Computed values

monoclinic Cd2Hg2ZnSe5 (Cm), (001) in-plane biaxial strain of -1.5% by DFT-LDA => strain energy 2.059 meV/atom, mean in-plane stress (negative in compression) -0.835 GPa
monoclinic Ba2SnPbO6 (C2/m), uniaxial strain ∥ [100]: -2% by r2SCAN meta-GGA => strain energy 3.824 meV/atom, uniaxial stress σ (positive in tension) -4.133 GPa
trigonal Ga6P2AsSb3 (P3m1), uniaxial strain ∥ [0001]: +2.4% by PET-MAD-S 1.6 (machine-learned potential) => strain energy 4.812 meV/atom, uniaxial stress σ (positive in tension) 2.605 GPa
InGaAl2N4 (Amm2), -1% biaxial strain in the (001) plane by DFT (PBEsol) => strain energy 1.854 meV/atom, mean in-plane stress (negative in compression) -2.336 GPa
In4AlGaP2As4 (Cm), +1.5% biaxial strain in the (001) plane by r2SCAN meta-GGA => strain energy 5.023 meV/atom, mean in-plane stress (negative in compression) 2.043 GPa
rocksalt calcium oxide (Fm-3m), uniaxial strain ∥ [110]: +1.6% by r2SCAN meta-GGA => strain energy 2.116 meV/atom, uniaxial stress σ (positive in tension) 3.054 GPa
Ca2BiBr (R-3m), +2% uniaxial strain along [0001] by r2SCAN meta-GGA => strain energy 1.179 meV/atom, uniaxial stress σ (positive in tension) 0.580 GPa
wurtzite cadmium sulfide, uniaxial strain ∥ [0001]: -1% by Stillinger-Weber (force field) => strain energy 0.875 meV/atom, uniaxial stress σ (positive in tension) -1.122 GPa
Be2Hg2ZnS5 (I-4m2), -3.6% uniaxial strain along [110] by r2SCAN meta-GGA => strain energy 4.502 meV/atom, uniaxial stress σ (positive in tension) -1.966 GPa
monoclinic BeCu2BrCl3 (Cm), (010) in-plane biaxial strain of -0.8% by r2SCAN meta-GGA => strain energy 0.431 meV/atom, mean in-plane stress (negative in compression) -0.418 GPa
cubic Ca4Po3Te (Pm-3m), (001) in-plane biaxial strain of +1.2% by r2SCAN meta-GGA => strain energy 2.700 meV/atom, mean in-plane stress (negative in compression) 1.015 GPa
SrLa2S2F4 (I4/mmm), +1% biaxial strain in the (001) plane, other dimensions held by r2SCAN meta-GGA => strain energy 2.377 meV/atom, mean in-plane stress (negative in compression) 2.041 GPa